reaction Ni(tmeda)* → Ni(CH3N(CH2)CH2CH2N(CH3)CH3)* + H* on Ni/Si-terminated NiSi(111), tmeda: tetramethylethylenediamine; harmonic transition-state theory on RPBE//rev-vdW-DF2; decadic logarithm of the forward rate coefficient in s⁻¹ at 200 °C 3.7; decadic logarithm of the forward rate coefficient in s⁻¹ at 300 °C 5.6; decadic logarithm of the forward rate coefficient in s⁻¹ at 400 °C 6.9; log10 of the backward rate constant in site⁻¹ s⁻¹ at 300 °C and unit coverages 0.4
dissociation of adsorbed Mo(N(CH3)2) into Mo* and N(CH3)2* on Mo(321); harmonic transition-state theory on rev-vdW-DF2 (remark: this method missed its lab check on barriers); decadic logarithm of the forward rate coefficient in s⁻¹ at 200 °C 9.1; decadic logarithm of the forward rate coefficient in s⁻¹ at 300 °C 9.7; decadic logarithm of the forward rate coefficient in s⁻¹ at 400 °C 10.2; log10 of the backward rate constant in site⁻¹ s⁻¹ at 300 °C and unit coverages 6.5
the reaction CHCO* → CHC* + O* on Ru(0001); harmonic transition-state theory on rev-vdW-DF2 (remark: this method missed its lab check on barriers); decadic logarithm of the forward rate coefficient in s⁻¹ at 200 °C -0.9; decadic logarithm of the forward rate coefficient in s⁻¹ at 300 °C 1.4; decadic logarithm of the forward rate coefficient in s⁻¹ at 400 °C 3.1; log10 of the backward rate constant in site⁻¹ s⁻¹ at 300 °C and unit coverages -5.6
BH* + * → B* + H* on Rh(111), with * a surface site; harmonic transition-state theory on optB88-vdW//rev-vdW-DF2 (remark: the same calculation in rev-vdW-DF2 missed its lab check on barriers); decadic logarithm of the forward rate coefficient in s⁻¹ at 200 °C 7.5; decadic logarithm of the forward rate coefficient in s⁻¹ at 300 °C 8.5; decadic logarithm of the forward rate coefficient in s⁻¹ at 400 °C 9.2; log10 of the backward rate constant in site⁻¹ s⁻¹ at 300 °C and unit coverages 10.5
the reaction C2H2* → 2 CH* on W(110); harmonic transition-state theory on optB88-vdW//rev-vdW-DF2 (remark: the same calculation in rev-vdW-DF2 missed its lab check on barriers); decadic logarithm of the forward rate coefficient in s⁻¹ at 200 °C 2.4; decadic logarithm of the forward rate coefficient in s⁻¹ at 300 °C 4.3; decadic logarithm of the forward rate coefficient in s⁻¹ at 400 °C 5.7; log10 of the backward rate constant in site⁻¹ s⁻¹ at 300 °C and unit coverages 1.3; log10 of the reactive sticking probability at 300 °C 0.0
reaction Ir(Cp)* + O* → Ir* + cyclo[CH(O)CHCHCHCH]* on Ir(211); harmonic transition-state theory on r2SCAN+rVV10//rev-vdW-DF2 (remark: the same calculation in rev-vdW-DF2 missed its lab check on barriers; the saddle is only one stage's, and another may be higher; a much lower path may exist; DFT didn't follow the whole path); log10 of the forward rate constant in site⁻¹ s⁻¹ at 200 °C and unit coverages -13.2; log10 of the forward rate constant in site⁻¹ s⁻¹ at 300 °C and unit coverages -8.7; log10 of the forward rate constant in site⁻¹ s⁻¹ at 400 °C and unit coverages -5.5; log10 of the backward rate constant in site⁻¹ s⁻¹ at 300 °C and unit coverages 0.2
reaction CO2* → CO* + O* on Al/Ni-terminated NiAl(110) precovered with 8.5 CO per nm², 0.94 nm² cell; harmonic transition-state theory on r2SCAN+rVV10//rev-vdW-DF2 (remark: the same calculation in rev-vdW-DF2 missed its lab check on clean surfaces' barriers; the surface itself rearranges); decadic logarithm of the forward rate coefficient in s⁻¹ at 200 °C 1.8; decadic logarithm of the forward rate coefficient in s⁻¹ at 300 °C 3.3; decadic logarithm of the forward rate coefficient in s⁻¹ at 400 °C 4.4; log10 of the backward rate constant in site⁻¹ s⁻¹ at 300 °C and unit coverages 0.8; base-10 logarithm of the reaction probability per incident gas molecule at 300 °C, if not blocked by the layer -9.0
the reaction CNH2* → NH2* + C* on Cu(111); harmonic transition-state theory on r2SCAN+rVV10//rev-vdW-DF2 (remark: the same calculation in rev-vdW-DF2 missed its lab check on barriers); decadic logarithm of the forward rate coefficient in s⁻¹ at 200 °C -11.8; decadic logarithm of the forward rate coefficient in s⁻¹ at 300 °C -7.6; decadic logarithm of the forward rate coefficient in s⁻¹ at 400 °C -4.6; log10 of the backward rate constant in site⁻¹ s⁻¹ at 300 °C and unit coverages 4.8
the reaction CHCCHCC* → CCCHCC* + H* on Al/Rh-terminated RhAl(110); harmonic transition-state theory on r2SCAN+rVV10//rev-vdW-DF2 (remark: the same calculation in rev-vdW-DF2 missed its lab check on barriers); decadic logarithm of the forward rate coefficient in s⁻¹ at 200 °C 3.0; decadic logarithm of the forward rate coefficient in s⁻¹ at 300 °C 4.8; decadic logarithm of the forward rate coefficient in s⁻¹ at 400 °C 6.1; log10 of the backward rate constant in site⁻¹ s⁻¹ at 300 °C and unit coverages 6.0
dissociation of adsorbed CH2CC into adsorbed CHCC and H on Co(0001); harmonic transition-state theory on optB88-vdW//rev-vdW-DF2 (remark: the same calculation in rev-vdW-DF2 missed its lab check on barriers); decadic logarithm of the forward rate coefficient in s⁻¹ at 200 °C 4.5; decadic logarithm of the forward rate coefficient in s⁻¹ at 300 °C 5.9; decadic logarithm of the forward rate coefficient in s⁻¹ at 400 °C 7.0; log10 of the backward rate constant in site⁻¹ s⁻¹ at 300 °C and unit coverages 6.9
surface step CH3CH2OH* + Cl* → CH3CH2O* + HCl* on the (111) face of nickel; harmonic transition-state theory on rev-vdW-DF2 (remark: this method missed its lab check on barriers); log10 of the forward rate constant in site⁻¹ s⁻¹ at 200 °C and unit coverages -0.1; log10 of the forward rate constant in site⁻¹ s⁻¹ at 300 °C and unit coverages 2.2; log10 of the forward rate constant in site⁻¹ s⁻¹ at 400 °C and unit coverages 3.8; log10 of the backward rate constant in site⁻¹ s⁻¹ at 300 °C and unit coverages 9.3
Br loss from adsorbed MoNBr3 to give MoNBr2* and Br* on β-Mo2N(001) with Mo/N termination; harmonic transition-state theory on optB88-vdW//rev-vdW-DF2 (remark: the same calculation in rev-vdW-DF2 missed its lab check on barriers; the barrier may be far too high, as the path may not begin at the reactant's lowest pose); decadic logarithm of the forward rate coefficient in s⁻¹ at 200 °C 9.4; decadic logarithm of the forward rate coefficient in s⁻¹ at 300 °C 9.9; decadic logarithm of the forward rate coefficient in s⁻¹ at 400 °C 10.3; log10 of the backward rate constant in site⁻¹ s⁻¹ at 300 °C and unit coverages 8.9
TiHN* dissociation into TiH* and N* on the N/Ti-terminated TiN(100) surface; harmonic transition-state theory on rev-vdW-DF2 (remark: this method missed its lab check on barriers; the saddle has no imaginary mode on a rigid slab); decadic logarithm of the forward rate coefficient in s⁻¹ at 200 °C -21.3; decadic logarithm of the forward rate coefficient in s⁻¹ at 300 °C -15.4; decadic logarithm of the forward rate coefficient in s⁻¹ at 400 °C -11.2; log10 of the backward rate constant in site⁻¹ s⁻¹ at 300 °C and unit coverages 11.4
AlClI(ads) → AlI(ads) + Cl(ads) on Al3Sc(111) with mixed Al/Sc termination; harmonic transition-state theory on RPBE//rev-vdW-DF2; decadic logarithm of the forward rate coefficient in s⁻¹ at 200 °C 10.7; decadic logarithm of the forward rate coefficient in s⁻¹ at 300 °C 11.0; decadic logarithm of the forward rate coefficient in s⁻¹ at 400 °C 11.3; log10 of the backward rate constant in site⁻¹ s⁻¹ at 300 °C and unit coverages 10.4
transfer of one hydrogen atom from SiHCl3* to the surface, leaving SiCl3*, on O-modified CoSi(100) (Co/Si-terminated, 7.7 preadsorbed O/nm²), 1.17 nm² cell; harmonic transition-state theory on rev-vdW-DF2 (remark: this method missed its lab check on clean surfaces' barriers; the surface itself rearranges; the layer rearranges into a lower form than its reference; an adsorbed state may be short-lived; it may split as it lands; the layer has a lower arrangement that the search missed; counts from the reactant's rearranged layer; the barrier may be too low, as DFT didn't follow the whole path); decadic logarithm of the forward rate coefficient in s⁻¹ at 200 °C 10.2; decadic logarithm of the forward rate coefficient in s⁻¹ at 300 °C 10.6; decadic logarithm of the forward rate coefficient in s⁻¹ at 400 °C 10.9
COOH* → CO2* + H* on the Si-terminated tetragonal MoSi2(112) surface; harmonic transition-state theory on optB88-vdW//rev-vdW-DF2 (remark: the same calculation in rev-vdW-DF2 missed its lab check on barriers); decadic logarithm of the forward rate coefficient in s⁻¹ at 200 °C 12.5; decadic logarithm of the forward rate coefficient in s⁻¹ at 300 °C 12.6; decadic logarithm of the forward rate coefficient in s⁻¹ at 400 °C 12.7; log10 of the backward rate constant in site⁻¹ s⁻¹ at 300 °C and unit coverages 4.2
reaction Ni(iPr-amd)* → Ni(CH3CH(CH3)NC(CH3)NC(CH3)CH3)* + H* on Ni-terminated δ-Ni2Si(100) (axes b < a < c), iPr-amd: N,N'-diisopropylacetamidinate; harmonic transition-state theory on optB88-vdW//rev-vdW-DF2 (remark: the same calculation in rev-vdW-DF2 missed its lab check on barriers); decadic logarithm of the forward rate coefficient in s⁻¹ at 200 °C 7.3; decadic logarithm of the forward rate coefficient in s⁻¹ at 300 °C 8.5; decadic logarithm of the forward rate coefficient in s⁻¹ at 400 °C 9.3; log10 of the backward rate constant in site⁻¹ s⁻¹ at 300 °C and unit coverages 8.3
formation of AlH* and N(CH3)3* from AlH(N(CH3)3)* on the RuAl(100) surface terminated by Al atoms; harmonic transition-state theory on RPBE//rev-vdW-DF2 (remark: no saddle was found on the path); decadic logarithm of the forward rate coefficient in s⁻¹ at 200 °C 12.4; decadic logarithm of the forward rate coefficient in s⁻¹ at 300 °C 12.8; decadic logarithm of the forward rate coefficient in s⁻¹ at 400 °C 13.1; log10 of the backward rate constant in site⁻¹ s⁻¹ at 300 °C and unit coverages 10.9
reaction Si2H6* + Cl* → SiH3SiH2* + HCl* on Si-terminated NiSi2(111); harmonic transition-state theory on optB88-vdW//rev-vdW-DF2 (remark: the same calculation in rev-vdW-DF2 missed its lab check on barriers); log10 of the forward rate constant in site⁻¹ s⁻¹ at 200 °C and unit coverages -2.7; log10 of the forward rate constant in site⁻¹ s⁻¹ at 300 °C and unit coverages -0.1; log10 of the forward rate constant in site⁻¹ s⁻¹ at 400 °C and unit coverages 1.8; log10 of the backward rate constant in site⁻¹ s⁻¹ at 300 °C and unit coverages 5.1
step with initial state CO* and final state C* + O* on Pt (111); harmonic transition-state theory on RPBE//rev-vdW-DF2; decadic logarithm of the forward rate coefficient in s⁻¹ at 200 °C -28.3; decadic logarithm of the forward rate coefficient in s⁻¹ at 300 °C -21.2; decadic logarithm of the forward rate coefficient in s⁻¹ at 400 °C -16.2; log10 of the backward rate constant in site⁻¹ s⁻¹ at 300 °C and unit coverages -1.7; log10 of the reactive sticking probability at 300 °C -25.4
the reaction Ir(acac)3* → Ir(CH3C(O)CHC(CH2)O)(acac)2* + H* on Al/Ir-terminated IrAl(110), acac: acetylacetonate; harmonic transition-state theory on r2SCAN+rVV10//rev-vdW-DF2 (remark: the same calculation in rev-vdW-DF2 missed its lab check on barriers); decadic logarithm of the forward rate coefficient in s⁻¹ at 200 °C 10.3; decadic logarithm of the forward rate coefficient in s⁻¹ at 300 °C 10.8; decadic logarithm of the forward rate coefficient in s⁻¹ at 400 °C 11.2; log10 of the backward rate constant in site⁻¹ s⁻¹ at 300 °C and unit coverages -7.1; log10 of the reactive sticking probability at 300 °C 0.0
SiCl2I* → SiClI* + Cl* on the Si-terminated tetragonal WSi2(112) surface; harmonic transition-state theory on r2SCAN+rVV10//rev-vdW-DF2 (remark: the same calculation in rev-vdW-DF2 missed its lab check on barriers; the saddle has no imaginary mode on a rigid slab); decadic logarithm of the forward rate coefficient in s⁻¹ at 200 °C 11.2; decadic logarithm of the forward rate coefficient in s⁻¹ at 300 °C 11.4; decadic logarithm of the forward rate coefficient in s⁻¹ at 400 °C 11.6; log10 of the backward rate constant in site⁻¹ s⁻¹ at 300 °C and unit coverages 6.7
the reaction TiCpCl3* + Si* → TiCpCl2* + SiCl* on Si-terminated C49-TiSi2(021) (axes a < c < b); harmonic transition-state theory on optB88-vdW//rev-vdW-DF2 (remark: the same calculation in rev-vdW-DF2 missed its lab check on barriers; a lower path, on which other bonds change too, may exist; the barrier may be too low, as DFT didn't follow the whole path); log10 of the forward rate constant in site⁻¹ s⁻¹ at 200 °C and unit coverages 7.8; log10 of the forward rate constant in site⁻¹ s⁻¹ at 300 °C and unit coverages 8.5; log10 of the forward rate constant in site⁻¹ s⁻¹ at 400 °C and unit coverages 8.9
the reaction Al(C2H5)3Cl* + Cu* → Al(C2H5)2Cl* + Cu(C2H5)* on Al-terminated θ-CuAl2(001); harmonic transition-state theory on optB88-vdW//rev-vdW-DF2 (remark: the same calculation in rev-vdW-DF2 missed its lab check on barriers; the surface itself rearranges; the path may rise further; only an estimate, as no saddle converged); log10 of the forward rate constant in site⁻¹ s⁻¹ at 200 °C and unit coverages 7.8; log10 of the forward rate constant in site⁻¹ s⁻¹ at 300 °C and unit coverages 8.6; log10 of the forward rate constant in site⁻¹ s⁻¹ at 400 °C and unit coverages 9.2
reaction SiCl2N(CH3)2* → N(CH3)2* + SiCl2* on Ru/Si-terminated CsCl-type RuSi(110); harmonic transition-state theory on optB88-vdW//rev-vdW-DF2 (remark: the same calculation in rev-vdW-DF2 missed its lab check on barriers); decadic logarithm of the forward rate coefficient in s⁻¹ at 200 °C 4.9; decadic logarithm of the forward rate coefficient in s⁻¹ at 300 °C 6.5; decadic logarithm of the forward rate coefficient in s⁻¹ at 400 °C 7.6; log10 of the backward rate constant in site⁻¹ s⁻¹ at 300 °C and unit coverages 11.4
reaction Mo(N(CH3)2)2* + H* → Mo(N(CH3)2)* + HN(CH3)2* on Si-terminated Mo3Si(110); harmonic transition-state theory on optB88-vdW//rev-vdW-DF2 (remark: the same calculation in rev-vdW-DF2 missed its lab check on barriers; the saddle is only one stage's, and another may be higher; DFT didn't follow the whole path); log10 of the forward rate constant in site⁻¹ s⁻¹ at 200 °C and unit coverages 3.9; log10 of the forward rate constant in site⁻¹ s⁻¹ at 300 °C and unit coverages 5.8; log10 of the forward rate constant in site⁻¹ s⁻¹ at 400 °C and unit coverages 7.2; log10 of the backward rate constant in site⁻¹ s⁻¹ at 300 °C and unit coverages 7.2
the reaction SiCl* → Cl* + Si* on Si-terminated ZrSi2(021) (axes c < a < b); harmonic transition-state theory on r2SCAN+rVV10//rev-vdW-DF2 (remark: the same calculation in rev-vdW-DF2 missed its lab check on barriers); decadic logarithm of the forward rate coefficient in s⁻¹ at 200 °C 3.8; decadic logarithm of the forward rate coefficient in s⁻¹ at 300 °C 5.3; decadic logarithm of the forward rate coefficient in s⁻¹ at 400 °C 6.4; log10 of the backward rate constant in site⁻¹ s⁻¹ at 300 °C and unit coverages 1.8
CH3CCHCCH2_ad → CH2CCHCCH2_ad + H_ad on the (010) facet of ScSi terminated by both Sc and Si (axis lengths c < a < b); harmonic transition-state theory on RPBE//rev-vdW-DF2; decadic logarithm of the forward rate coefficient in s⁻¹ at 200 °C 2.6; decadic logarithm of the forward rate coefficient in s⁻¹ at 300 °C 4.4; decadic logarithm of the forward rate coefficient in s⁻¹ at 400 °C 5.7; log10 of the backward rate constant in site⁻¹ s⁻¹ at 300 °C and unit coverages 4.1
dissociation of adsorbed CHNH into HCN* and H* on Al-terminated Al3Ta(110); harmonic transition-state theory on r2SCAN+rVV10//rev-vdW-DF2 (remark: the same calculation in rev-vdW-DF2 missed its lab check on barriers); decadic logarithm of the forward rate coefficient in s⁻¹ at 200 °C -1.9; decadic logarithm of the forward rate coefficient in s⁻¹ at 300 °C 0.7; decadic logarithm of the forward rate coefficient in s⁻¹ at 400 °C 2.5; log10 of the backward rate constant in site⁻¹ s⁻¹ at 300 °C and unit coverages 4.5
reaction AlH2(CH3CH(CH3)O)* → AlH2* + CH3CH(CH3)O* on Al-terminated γ-TiAl(110); harmonic transition-state theory on optB88-vdW//rev-vdW-DF2 (remark: the same calculation in rev-vdW-DF2 missed its lab check on barriers); decadic logarithm of the forward rate coefficient in s⁻¹ at 200 °C 6.9; decadic logarithm of the forward rate coefficient in s⁻¹ at 300 °C 7.9; decadic logarithm of the forward rate coefficient in s⁻¹ at 400 °C 8.6; log10 of the backward rate constant in site⁻¹ s⁻¹ at 300 °C and unit coverages 10.4; log10 of the reactive sticking probability at 300 °C 0.0
reaction Co(CH3CH(CH3)NC(CH2)NCH(CH3)CH3)(iPr-amd)* → Co(iPr-amd)* + CH3CH(CH3)NC(CH2)NCH(CH3)CH3* on Si-terminated CoSi2(111), iPr-amd: N,N'-diisopropylacetamidinate; harmonic transition-state theory on RPBE//rev-vdW-DF2; decadic logarithm of the forward rate coefficient in s⁻¹ at 200 °C 8.5; decadic logarithm of the forward rate coefficient in s⁻¹ at 300 °C 9.3; decadic logarithm of the forward rate coefficient in s⁻¹ at 400 °C 9.9; log10 of the backward rate constant in site⁻¹ s⁻¹ at 300 °C and unit coverages -11.0
surface reaction SiH2OC(CH3)(CHC(CH3)(O))(ads) → acac(ads) + SiH2(ads) on MnP-type RhSi(011) with Si termination (lattice parameters b < a < c), acac: acetylacetonate; harmonic transition-state theory on r2SCAN+rVV10//rev-vdW-DF2 (remark: the same calculation in rev-vdW-DF2 missed its lab check on barriers); decadic logarithm of the forward rate coefficient in s⁻¹ at 200 °C 1.4; decadic logarithm of the forward rate coefficient in s⁻¹ at 300 °C 3.8; decadic logarithm of the forward rate coefficient in s⁻¹ at 400 °C 5.5; log10 of the backward rate constant in site⁻¹ s⁻¹ at 300 °C and unit coverages 10.6